Calculated properties

ZnGeN2 in P3m1, (11-20) surface, 8.0 Å film by PET-MAD-S 1.6 (machine-learned potential) -> surface energy 1.32 J/m²
zircon-type scandium phosphate in I4₁/amd, substitutional Si impurity at the P site (SiP), substitution level 1/6 by r2SCAN meta-GGA -> net spin moment of the cell 0.993 μB, largest spin moment on one atom 0.155 μB